First-principles data

At the GGA-PBEsol level, ZrNbO4 [#166] shows a density of states within about 0.2 eV of the Fermi level of 0.991 states/eV per atom. At the MACE-MPA-0 (machine-learned potential) level, TaV2Ge2 [#127] (ε_[100] = +1%, uniaxial) shows a volume of 15 Å³/atom. At the GGA-PBEsol level, ZnVO3 [#15] (without spin polarization) shows a density of states within about 0.4 eV of the Fermi level of 0.653 states/eV per atom and an energy relative to the ferromagnetic start of 112.2 meV per V atom. At the HSE level, HfPtS3Te [#156] (in the HfSnS3Te lattice) shows a computed band gap of 1.1 eV.